Computed values

[HSE06 on r²SCAN+rVV10 geometries] Ca+Ta co-substituted GaN in the zinc blende structure (cation site fractions: Ca 33.3%, Ta 16.7%), fully relaxed Ga24Ca16Ta8N48 supercell, one special quasi-random structure (remark: not checked against measurements): energy relative to the wurtzite phase = 52.8 meV per formula unit
[rev-vdW-DF2] elementary step W(CH3NCH2)* → W* + CH3NCH2* on the Si-terminated (112) surface of the tetragonal polymorph of WSi2 (remark: this method puts whole depositions too far uphill; the surface itself rearranges): reaction energy with each species adsorbed separately = 1.02 eV
[r²SCAN+rVV10] MoOCl4 adsorbed on silicon (100)-(2×1) with one OH and one H on every dimer, the OH groups lined up on the same side of the row, undissociated, 0.85 molecules/nm² (remark: the gap nearly closes, so it's sensitive to the cell and method; at best metastable, as a reacted form is lower in r2SCAN+rVV10): Bader charge on the adsorbate (net, positive for electron loss) = -0.43 e, vacuum-level change caused by the adsorbate = 1.40 eV, unsigned net spin moment of the adsorbate by Hirshfeld population analysis = 0.46 Bohr magnetons
[r²SCAN+rVV10 on rev-vdW-DF2 geometries] bare rutile SnO2(110), ordered monolayer of the phosphonic acid C18H39O3P (R-PO(OH)2 → RPO3H* + H*, R = octadecyl, H* on a surface anion), Γ = 3.11 molecules nm⁻², 2/cell (remark: not checked against measurements; sensitive to the slab's thickness; a proton has passed between the heads, so the equation gives their average form): energy of reaction per attached molecule starting from the unfunctionalised substrate and the gas (negative if downhill) = -5.12 eV